crystal & case & method & remark & zero-point energy difference (gas − solid) [kJ/mol] \\
\hline
sublimation of crystalline Ir$_{4}$F$_{20}$ as intact molecules & molecular crystal, SG P21/c, 2 f.u./primitive cell, hypothetical packing modeled on the Rh analog & rev-vdW-DF2 & this method missed its lab check on differences between like compounds & -3.6 \\
solid W(C4H6F3O)4O (C4H6F3O has SMILES CC(C)([O-])C(F)(F)F) & molecular crystal, space group C2/c, 2 formula units per primitive cell & rev-vdW-DF2 & this method missed its lab check on differences between like compounds & -2.4 \\
1/2 Ta$_{2}$Br$_{10}$(s) → TaBr$_{5}$(g) & C2/m molecular crystal with 3 formula units in the primitive unit cell & rev-vdW-DF2 & this method missed its lab check on differences between like compounds & -1.7 \\
sublimation 1/3 Al3(NMe2)3H6(s) → AlC2H8N(g) & P21/c molecular crystal with 4 formula units in the primitive unit cell & rev-vdW-DF2 & this method missed its lab check on differences between like compounds & -7.6 \\
solid Ag(C8H23Si3)(C11H20N2) (C8H23Si3 has SMILES CC[Si-]([Si](C)(C)C)[Si](C)(C)C, C11H20N2 has SMILES CC(C)(C)n1[c-][n+](C(C)(C)C)cc1) & molecular crystal, space group P-1, 2 formula units per primitive cell & rev-vdW-DF2 & this method missed its lab check on differences between like compounds & -3.8 \\
solid Hf(C7H7)(C5H5) (C7H7 has SMILES C1=CC=C[CH-]C=C1) & molecular crystal, space group Pnma, 4 formula units per primitive cell, hypothetical packing copied from the Zr analogue & rev-vdW-DF2 & this method missed its lab check on differences between like compounds & -3.1 \\
solid Nb(C9H20N3)(NMe2)4 (C9H20N3 has SMILES CCN=C([N-]C(C)(C)C)N(C)C) & molecular crystal, SG P21/c, 4 f.u./primitive cell, hypothetical packing modeled on the Ta analog & rev-vdW-DF2 & this method missed its lab check on differences between like compounds & -1.0 \\
sublimation In3(C2H6Sb)3(Me)6(s) → In3(C2H6Sb)3(Me)6(g) (C2H6Sb has SMILES [CH3][Sb-][CH3]) & P21/c molecular crystal with 4 formula units in the primitive unit cell & rev-vdW-DF2 & this method missed its lab check on differences between like compounds & -7.2 \\
sublimation 1/2 Cu2(C10H19N2)2(s) → CuC10H19N2(g) (C10H19N2 has SMILES CC(C)(C)N=C1CCC(C)(C)[N-]1) & P21/c molecular crystal with 2 formula units in the primitive unit cell & rev-vdW-DF2 & this method missed its lab check on differences between like compounds & -7.0 \\
Ir(acac)3 crystal & molecular crystal, SG P21/c, 4 f.u./primitive cell, hypothetical packing modeled on the Cr analog & rev-vdW-DF2 & this method missed its lab check on differences between like compounds & -6.6 \\
sublimation In2(C7H17N2O)2(Me)4(s) → In2(C7H17N2O)2(Me)4(g) (C7H17N2O has SMILES CN(C)CC([O-])CN(C)C) & molecular crystal, space group P-1, 1 formula unit per primitive cell, an ordered model of a disordered crystal & rev-vdW-DF2 & this method missed its lab check on differences between like compounds & -0.5 \\
solid Rh(hfac)(C2H4)2 & molecular crystal, SG Pnma, 4 f.u./primitive cell & rev-vdW-DF2 & this method missed its lab check on differences between like compounds & -3.3 \\